Calculated properties

atomic Si adlayer on Al-terminated θ-CuAl2(001), 1.46 nm² cell | optB88-vdW//rev-vdW-DF2 (remark: not checked against measurements) | average formation energy per adsorbate at a coverage of 0.7 nm⁻², relative to gas-phase SiH4 and H2: -0.36 eV | average formation energy per adsorbate at a coverage of 2.7 nm⁻², relative to gas-phase SiH4 and H2: -0.26 eV | average formation energy per adsorbate at a coverage of 5.5 nm⁻², relative to gas-phase SiH4 and H2: -0.10 eV | average formation energy per adsorbate at a coverage of 8.2 nm⁻², relative to gas-phase SiH4 and H2: 0.04 eV | average formation energy per adsorbate at a coverage of 13.7 nm⁻², relative to gas-phase SiH4 and H2: 0.13 eV | average formation energy per adsorbate at a coverage of 19.2 nm⁻², relative to gas-phase SiH4 and H2: 0.30 eV
aqueous cleavage of the Si-O bond of Si(OH)3-OAs(OH)2 (a cluster model of arsenic-doped oxide) by water (helped by H3PO4), 3 further explicit waters, etchant at 1 mol/L, associative path | r2SCAN-D4/SMD//B3LYP-D4 (remark: this method missed its lab check) | ΔG of the reactant complex vs. separated reactants (25 °C): 14.0 kJ mol⁻¹ | G_rel of the 1st intermediate (adduct, T = 25 °C, referenced to separated reactants): 47.9 kJ mol⁻¹ | free energy of the hydrogen-transfer transition state TS2 with respect to the isolated reactants at 25 °C: 58.3 kJ mol⁻¹ | Gibbs free energy change from the separated reactants to the second intermediate, an adduct, at 25 °C: 62.0 kJ mol⁻¹ | TS3 free energy relative to infinitely separated reactants (Si–O scission with 2 H transfers, T = 25 °C): 62.3 kJ mol⁻¹ | ΔG of the product complex vs. separated reactants (25 °C): 11.2 kJ mol⁻¹
CHOH adsorbed on Ru(0001) precovered with 1.3 PhEt per nm², 1.59 nm² cell, PhEt: ethylbenzene | rev-vdW-DF2 (remark: this method missed its lab check on clean surfaces; an adsorbed state may be short-lived; the clean surface's cell may differ in width) | adsorption energy penalty vs. the clean surface (positive = weaker binding): 0.25 eV
free-standing (101)-cut membrane of rutile-structured TiO2 (P42/mnm) comprising 6 cationic layers, 2×1 cell, with 5 HF taken up on each face per 50 Å² cell | r2SCAN on r2SCAN+rVV10 geometries (remark: not checked against measurements; these methods wrongly put other TiO2 phases below rutile) | relative energy (bulk P42/mnm rutile plus free HF at 0 K taken as zero): -309.0 meV per cation
isolated O⁰–Ni⁰ atom pair, lowest electronic state found, spin-unrestricted | scalar-relativistic r2SCAN | mean-square total spin ⟨S²⟩ at a distance of 0.125 Å: 0.00 | mean-square total spin ⟨S²⟩ at a distance of 0.15 Å: 0.00 | mean-square total spin ⟨S²⟩ at a distance of 0.2 Å: 0.00 | mean-square total spin ⟨S²⟩ at a distance of 0.25 Å: 0.00 | mean-square total spin ⟨S²⟩ at a distance of 0.3 Å: 0.00 | mean-square total spin ⟨S²⟩ at a distance of 0.35 Å: 0.00
low-density non-crystalline InGaZnO4 (mass density 5.24 g/cm³), O atom (bonded to 1 In, 1 Ga and 1 Zn at 1.83 to 2.05 Å), defect-free, quenched sample 3 | r2SCAN with semicore states (remark: such values missed their lab check; a learned potential made the glass) | NQCC C_Q for ¹⁷O: 4.91 MHz
NbNiAs (No. 62), r2SCAN structure, axes b < a < c | LAK | (ρ₀λ)_a, constant mean free path: 47.5 ×10⁻¹⁶ Ω m² | ρλ along the b axis at constant λ: 51.2 ×10⁻¹⁶ Ω m² | product of bulk resistivity and electron mean free path for current along c, with constant mean free path: 46.6 ×10⁻¹⁶ Ω m² | resistivity scaling figure of merit ρλ (constant-λ approximation, from orientation-averaged σ): 48.3 ×10⁻¹⁶ Ω m²
hydrogenated amorphous silicon carbide (SiC:H) with 42% H (modelled as Si40C44H60), reaction Si-CH3 + HCl → Si-Cl + CH4 of one molecule with one Si-CH3 bond, at one 1.89 Å bond picked for a low product, with the attacked Si bonded to 4 C, and the leaving C to 3 H and 1 Si at angles of 104°, 109° and 122° to the bond, at the transition state | r2SCAN+rVV10 (remark: the glass is a bond-switching model; the highest of 2 saddles) | imaginary frequency ωi of the unstable mode in an otherwise rigid glass: 662 cm⁻¹ | distance of the departing carbon atom from the attacked silicon atom: 2.09 Å | interatomic distance from the attacked Si center to the Cl of the reacting molecule: 4.80 Å | separation between the incoming molecule's Cl and the transferred H: 1.80 Å | C(leaving)–H(transferred) distance: 1.28 Å
gaseous GeClI2, name: chlorodiiodogermyl radical | ωB97M-V//ωB97X-D3(BJ) | I(5p) character of the attached electron's orbital at the anion's equilibrium geometry: 49 % | Ge(4p) character of the attached electron's orbital at the anion's equilibrium geometry: 20 % | Ge(4s) character of the attached electron's orbital at the anion's equilibrium geometry: 20 % | Cl(3p) character of the attached electron's orbital at the anion's equilibrium geometry: 10 % | root-mean-square orbital radius r_rms of the excess electron (relaxed anion): 2.5 Å
diamond cubic silicon (No. 227), Tl_Si, charge -1 | r2SCAN + T-matrix (remark: not checked against measurements) | ν_res for phonon scattering: 1.8 THz
zincblende Al0.67Sc0.33N with 16.7% In cation substitution, stress-free, one quasi-random Al24Sc16In8N48 cell | DFT (LDA) (remark: not checked against measurements) | lattice constant a: 4.590 Å
the gas-phase reaction cyclo[C(CH2CH3)(SiH3)CHCHCHCH] → EtCp + SiH3 | a collision-limit estimate on r2SCAN-D4//PBE0-D3(BJ) with Lindemann falloff (remark: not checked against measurements) | log10 of the upper limit to the rate constant in s⁻¹ at 300 °C in 100 Pa of N2: -3.6